Formula  Case  Theory  Remark  Result
gas-phase reaction HfCpCl3 + Si(NH2)(OSiH3)3 → Hf(NH2)Cl3 + Si(OSiH3)3(cyclo[CHCHCHCHCH])  second reactant: a molecular model of an amino group on oxide; surface modeled: silicon oxynitride  ωB97X-D3(BJ)  -  internuclear separation of the reacting Hf–C bond in the first reactant 2.47 angstrom; MBO of the reacting Hf–C bond in reactant 1 1.82; first reactant's Hirshfeld charge on hafnium 0.56 e; length of the silicon–nitrogen bond that reacts in the second reactant 1.70 angstrom; MBO(Si–N) for the reacting bond in the second reactant 1.31; Hirshfeld charge of the reacting Si atom in the second reactant 0.58 e
transition state of the gas-phase reaction Hf(CH3)2Cp2 + cyclo[CH2SiH2CH2SiH2] → Hf(CH2SiH2CH2SiH2CH3)(CH3)Cp2  singlet path; second reactant: a molecular model of a carbosilane ring of two Si; surface modeled: a low-k organosilicate  ωB97X-D3(BJ)  another of the model's groups binds in the highest saddle, which may lie too low  r_Hf–C (breaking bond) 2.60 angstrom; Mayer bond order of the breaking Hf–C bond 0.54; r_Si–C (breaking bond) 2.04 angstrom; Mayer bond order of the breaking Si–C bond 0.71; incipient Hf–C bond distance 2.53 angstrom; Mayer bond order (MBO) of the Hf–C bond being formed 0.47
transition state of the gas-phase reaction HfCpCl3 + Si(OOH)(OSiH3)3 → Hf(OOSi(OSiH3)3)Cl3 + CpH  singlet path; second reactant: a molecular model of a hydroperoxide; surface modeled: silica  ωB97X-D3(BJ)  another of the model's groups binds in the highest saddle, which may lie too low  r_Hf–C (breaking bond) 2.51 angstrom; Mayer bond order of the breaking Hf–C bond 0.76; r_H–O (breaking bond) 1.24 angstrom; Mayer bond order of the breaking H–O bond 0.41; incipient Hf–O bond distance 2.17 angstrom; Mayer bond order (MBO) of the Hf–O bond being formed 0.50
transition state of the gas-phase reaction Hf(CH3)2Cp2 + Si(NH2)4 → Hf(NHSi(NH2)3)(CH3)Cp2 + CH4  singlet path; second reactant: a molecular model of an amino group; surface modeled: silicon nitride  ωB97X-D3(BJ)  -  r_Hf–C (breaking bond) 2.64 angstrom; Mayer bond order of the breaking Hf–C bond 0.59; r_H–N (breaking bond) 1.27 angstrom; Mayer bond order of the breaking H–N bond 0.31; incipient Hf–N bond distance 2.30 angstrom; Mayer bond order (MBO) of the Hf–N bond being formed 0.60
gas-phase reaction Hf(CH3O)(MeCp)2(CH3) + cyclo[OSiH2OSiH2] → Hf(OSiH2OSiH2CH3)(CH3O)(MeCp)2  second reactant: a molecular model of a siloxane ring of two Si; surface modeled: silica  ωB97X-D3(BJ)  -  Hf···C distance for the cleaved bond in the product 4.39 angstrom; Mayer bond order (MBO) of the cleaved Hf–C bond in the product 0.00; Hf-O distance in the product (new bond) 2.00 angstrom; Mayer bond order of the product's new hafnium–oxygen bond 0.87; Si-C distance in the product (new bond) 1.86 angstrom; Mayer bond order of the product's new silicon–carbon bond 1.11
gaseous Hf(nBu)(NMe2)3  -  PBE0-D3(BJ)  -  central-atom-to-ligand Hf-C distance 2.247 angstrom; central-atom-to-ligand Hf-N distance 2.024 angstrom; IAO partial charge of the central Hf atom 1.35 e; q_Bader(Hf), central atom 2.38 e